Simulation summary

PBEsol ΔSCF on r2SCAN+rVV10 geometries predicts that a C atom (in a molecule with no bond to the surface; bonded to 3 H and Si; one of 3 alike) of intact adsorbed SiMe3(OMe) on a-SiO2 functionalized with OH at 4.1 groups/nm² (areal coverage of 0.69 per square nanometer) (remark: its lab check passed, but had no case like this; one small patch, and a learned potential made the glass; the surface is metastable, as it has a lower form) has an EB(C 1s) (adsorbate-free surface E_vac = 0, calibrated to one experimental line) of 289.43 eV.

PBEsol ΔSCF on r2SCAN+rVV10 geometries gives a C atom (in C6H5S; bonded to H and 2 C) of reacted PhSH (split into C6H5S (on Ru) and H (on Ru)) on bare Ru(0001) (coverage 0.99 per nm²) (remark: its lab check passed, but had no case like this; other products may be lower) a C 1s binding energy (referenced to the Fermi level, calibrated to one measured line) of 284.61 eV.

PBEsol ΔSCF on r2SCAN+rVV10 geometries gives a C atom (bonded to 2 H and 2 C; C-C 1.52 Å) of intact adsorbed BuSH on half-monolayer (2×1) phase of O in triply coordinated sites on Mo(110) (areal coverage of 0.89 per square nanometer) (remark: its lab check passed, but had no case like this; at best metastable, as a reacted form is lower; the hole is probably overscreened in this small cell) a C 1s binding energy (referenced to the Fermi level, calibrated to one measured line) of 284.94 eV.

PBEsol ΔSCF on r2SCAN+rVV10 geometries gives a C atom (in C2H6N; bonded to 3 H and N; one of 2 alike) of the adsorbed product of the step SiMe3* → SiMe2* + Me* (earlier: SiMe3(NMe2) dissociates at its bond to NMe2) on adsorbate-free Ir (111) facet (areal coverage of 0.98 per square nanometer) (remark: its lab check passed, but had no case like this; the product may have lower forms) a C 1s binding energy (referenced to the Fermi level, calibrated to one measured line) of 284.90 eV.

r2SCAN ΔSCF on r2SCAN+rVV10 geometries predicts that a C atom (bonded to 3 H and Ga, and to Al of the surface) of intact adsorbed GaMe3 on amorphous Al2O3 with 7.2 F per nm² (coverage 0.90 per nm²) (remark: its lab check passed, but had no case like this; one small patch, and a learned potential made the glass; the surface is metastable, as it has a lower form; at best metastable, as a reacted form is lower; a bond of the surface opens) has an EB(C 1s) (adsorbate-free surface E_vac = 0, calibrated to one experimental line) of 290.71 eV.

PBEsol ΔSCF on r2SCAN+rVV10 geometries predicts that a C atom (in C6H19N3Sn; bonded to 3 H and N; one of 6 alike) of reacted Sn(NMe2)4 (split into C6H19N3Sn (with H from the slab, on Si) and C2H6N (on Si)) on Si(100)-(2×1) slab with one OH at the same end of every dimer in a row and one H at the opposite end (areal coverage of 0.85 per square nanometer) (remark: its lab check passed, but had no case like this; other products may be lower) has an EB(C 1s) (adsorbate-free surface E_vac = 0, calibrated to one experimental line) of 290.44 eV.

r2SCAN ΔSCF on r2SCAN+rVV10 geometries predicts that a C atom (in C2H3O2; bonded to 2 O and C) of reacted acetic acid (split into C2H3O2 (on Hf) and H (on O)) on hydroxylated monoclinic (-111) HfO2 with surface densities of 2.3 × 10¹⁴ cm⁻² terminal OH, 2.3 × 10¹⁴ cm⁻² bridging OH and 2.3 × 10¹⁴ cm⁻² H2O (areal coverage of 0.76 per square nanometer) (remark: its lab check passed, but had no case like this; other products may be lower; less sure, as electrons probably drifted into a level that the hole pulls down) has an EB(C 1s) (adsorbate-free surface E_vac = 0, calibrated to one experimental line) of 293.54 eV.

r2SCAN ΔSCF on r2SCAN+rVV10 geometries predicts that a C atom (bonded to 3 H and N; C-N 1.48 Å) of intact adsorbed (3-dimethylaminopropyl)dimethylindium on clean amorphous InGaZnO4 surface (areal coverage of 0.86 per square nanometer) (remark: its lab check passed, but had no case like this; one small patch, and a learned potential made the glass; partly dissociated, with a bond stretched by over 18%; at best metastable, as a reacted form is lower) has an EB(C 1s) (adsorbate-free surface E_vac = 0, calibrated to one experimental line) of 292.43 eV.

r2SCAN ΔSCF on r2SCAN+rVV10 geometries predicts that a C atom (in C2H5; bonded to 3 H and C, and to W of the surface) of reacted GaEt3 (split into C4H10Ga (on W) and C2H5 (on W)) on bare W(110) (coverage 0.88 per nm²) (remark: its lab check passed, but had no case like this; other products may be lower) has a C 1s binding energy (referenced to the Fermi level, calibrated to one measured line) of 285.30 eV.